Relaxed structures from a DFT study of the reaction Si2H6* → SiH3SiH2* + H* on Si-terminated IrSi(011) (axes b < a < c) precovered with 2.5 CH2CHCH2 per nm²

They can include metastable forms and reference structures, such as a clean host or a free molecule. Learned potentials proposed many of the starting structures, and made any amorphous part.

A slab (C12H20Ir48Si48), relaxed in rev-vdW-DF2 with the first 48 atoms held:
128
Lattice="13.176 0 0 -5.5698 11.9409 0 0 0 27.5" pbc="T T F"
Si 6.923 2.416 6
Si -0.296 2.818 6
Si 2.237 5.401 6
Si 8.194 5.803 6
Si -2.449 8.386 6
Si 3.507 8.788 6
Si 6.04 11.371 6
Si -1.179 11.774 6
Ir 0.398 0.6 6.788
Ir 4.62 2.107 6.788
Ir 8.888 3.585 6.788
Ir -0.066 5.092 6.788
Ir 4.201 6.571 6.788
Ir 8.423 8.078 6.788
Ir -0.485 9.556 6.788
Ir 3.737 11.063 6.788
Ir 6.696 0.194 7.05
Ir 10.963 1.672 7.05
Ir 2.009 3.179 7.05
Ir 6.277 4.657 7.05
Ir -2.677 6.164 7.05
Ir 1.59 7.643 7.05
Ir 5.812 9.15 7.05
Ir -3.096 10.628 7.05
Si 2.703 0.961 7.837
Si 8.66 1.364 7.837
Si 11.193 3.947 7.837
Si 3.973 4.349 7.837
Si 6.506 6.932 7.837
Si -0.713 7.334 7.837
Si 1.82 9.917 7.837
Si 7.777 10.319 7.837
Si 12.434 0.724 8.916
Si 5.215 1.126 8.916
Si 7.747 3.709 8.916
Si 0.528 4.111 8.916
Si 3.061 6.694 8.916
Si 9.018 7.096 8.916
Si -1.625 9.68 8.916
Si 4.331 10.082 8.916
Ir 10.131 0.415 9.704
Ir 1.222 1.894 9.704
Ir 5.444 3.401 9.704
Ir 9.712 4.879 9.704
Ir 0.758 6.386 9.704
Ir 5.025 7.864 9.704
Ir -3.929 9.371 9.704
Ir 0.339 10.849 9.704
Ir 7.513 1.494 9.922
Ir -1.371 2.956 9.885
Ir 2.827 4.479 9.922
Ir 7.119 5.941 9.885
Ir -1.86 7.465 9.922
Ir 2.432 8.926 9.885
Ir 6.63 10.45 9.922
Ir -2.254 11.911 9.885
Si 3.493 2.266 10.699
Si 9.534 2.63 10.68
Si -1.193 5.251 10.7
Si 4.848 5.615 10.68
Si 7.296 8.236 10.7
Si 0.161 8.601 10.68
Si 2.61 11.221 10.7
Si -4.525 11.586 10.68
Si 0.099 2.011 11.905
Si 6.041 2.416 11.886
Si 8.589 4.996 11.905
Si 1.355 5.401 11.885
Si 3.903 7.981 11.905
Si -3.332 8.386 11.885
Si -0.784 10.966 11.905
Si 5.158 11.371 11.885
Ir 10.933 1.744 12.502
Ir 6.247 4.729 12.502
Ir 1.56 7.715 12.502
Ir -3.126 10.7 12.502
Ir 6.767 0.207 12.567
Ir 8.317 2.745 12.643
Ir 2.081 3.192 12.567
Ir 3.63 5.73 12.643
Ir -2.606 6.178 12.567
Ir -1.057 8.715 12.643
Ir 5.884 9.163 12.567
Ir 7.433 11.7 12.643
Ir 4.111 1.229 12.67
Ir -0.575 4.215 12.671
Ir 7.914 7.199 12.67
Ir 3.227 10.185 12.67
Si 9.063 0.53 13.55
Si 4.377 3.516 13.55
Si 8.18 9.486 13.55
Si 1.82 0.891 13.556
Si 10.309 3.876 13.556
Si -0.31 6.501 13.55
Si 5.622 6.861 13.556
Si 0.936 9.847 13.556
C 6.815 0.169 14.81
C 2.129 3.153 14.811
C -2.559 6.14 14.81
C 5.932 9.124 14.811
H 6.104 0.964 15.071
H 1.418 3.948 15.072
H 9.904 6.933 15.071
H 5.223 9.921 15.071
C 1.634 1.766 15.233
C 10.125 4.752 15.233
C 5.435 7.739 15.233
C 0.75 10.723 15.233
C 8.241 0.52 15.267
C 3.556 3.504 15.267
C -1.133 6.494 15.267
C 7.36 9.473 15.268
H 0.561 1.784 15.489
H 9.054 4.767 15.493
H 4.362 7.757 15.486
H -0.323 10.74 15.488
H 8.289 1.522 15.724
H 3.603 4.505 15.726
H -1.088 7.498 15.72
H 7.408 10.473 15.728
H 3.974 2.77 15.975
H -0.715 5.764 15.978
H 7.778 8.737 15.973
H 3.09 11.727 15.975
H 2.194 1.329 16.075
H 10.69 4.316 16.073
H 5.993 7.301 16.077
H 1.31 10.286 16.075
